Calculations on a Cr-for-vanadium substitution (Cr_V) in Ti2VO6 (space group C222) (1 out of 4) with r2SCAN yield an a-axis lattice constant of 5.650 angstrom, a length of lattice vector b of 9.807 angstrom, a c-axis length of 6.245 angstrom, an average distance from the dopant site to its 4 nearest neighbors of 1.746 angstrom and a ΔV_atom/V_atom of -0.584 %.
With PBEsol, we obtain for CsKO(001) (space group C2/m) (6.8 Å slab) an ionisation energy of 2.05 eV.
Calculations on Mg2RhSi (space group P63/mmc) with PET-OMAD-S (machine-learned potential) yield a V/N of 16.4 Å^3/atom.
Calculations on Zn4AsP7 (space group P1) with r2SCAN yield a reciprocal of the direction-averaged inverse hole effective mass of 0.444 m_0, a median ħω of optical transitions of 4.720 eV and a ΔE_mix vs. Pna21 ZnP2 and Pna21 ZnAs2 of 11.25 meV/atom.
Calculations on the (101) surface of Ta3B2 (space group P4/mbm) (7.2 Å film) with PET-OMat-S (machine-learned potential) yield a surface energy per unit area of 3.48 J/m².
Calculations on Ir2Rh (space group P-3m1) with optB88-vdW yield a calculated band gap of 0.00 eV.
With TASK, we obtain for Pt substituting for Ag (10-fold site) in SrAgO2 (space group C2/m) (1 in 6) a net spin magnetisation per cell of 0.998 μB and a maximum local spin moment of 0.564 μB.
With PBEsol, we obtain for BaPd2Sn2(100) (space group P4/nmm) (9.5 Å slab) a DOS within ~0.2 eV of EF of 0.608 states/eV per atom.
Calculations on a (010) film of TlCdSb (about 10 Å thick) with PBEsol yield an ionisation energy of 4.09 eV.
With LDA, we obtain for Zr4NiGa (space group I422) a DOS within ~0.4 eV of EF of 1.111 states/eV per atom.
Calculations on a neutral vacant Br site (Va_Br) (10-fold site) in RaSrBr4 (space group R-3m) (supercell size: 24 atoms) with ωB97X yield a calculated largest Eg near the Fermi energy of 5.164 eV, a calculated HOMO-LUMO gap of 2.873 eV, a net spin magnetisation per cell of 1 μB and a maximum local spin moment of 0.031 μB.
Calculations on La2BiO2 (space group I4/mmm) with LAK yield a DOS within ~0.4 eV of EF of 0.160 states/eV per atom.